Computed values

We ran DFT-r2SCAN on GaAl<sub>4</sub>P<sub>5</sub> (gallium aluminum phosphide) [Cm] (remark: doubtful) and found that its effective mass of electrons is 0.33 mₑ.
We ran DFT (LDA) on CaPbF<sub>4</sub> (calcium lead fluoride) [P4/nmm] and found that its effective mass of electrons is 0.64 mₑ.
We ran DFT-PBEsol on HfZrSiO<sub>6</sub> [P2] (at 0.5 gigapascals) and found that its effective mass of electrons is 0.60 mₑ.
We ran DFT-PBEsol on Zn2SSe [P-4m2] (+1% biaxial strain in the (001) plane) and found that its effective mass of electrons is 0.12 mₑ.